| Formula | Space group | System | Theory | Remark | Isotropic component of the aluminum-27 hyperfine interaction [MHz] | b(²⁷Al) = (A∥ − A_iso)/2 [MHz] |
|---|---|---|---|---|---|---|
| AlN (aluminum nitride) | - | carbon replacing nitrogen neighboring silicon replacing aluminum, charge +1, spin 1/2, about Cs symmetry, nucleus: Al with 4 N at 1.88 to 1.93 Å, 4.81 Å from the atom with the most spin | r²SCAN on HSE06 geometries | the isotropic part lacks core polarization | 4.00 | 1.65 |
| alpha-Al2O3 | R-3c | Ca on Al's site next to Hf on Al's site, charge +2, spin 1, about C1 symmetry, nucleus: Al with 6 O at 1.79 to 2.20 Å, 2.2 Å from the atom with the most spin | r²SCAN on HSE06 geometries | the isotropic part lacks core polarization | -8.71 | 0.16 |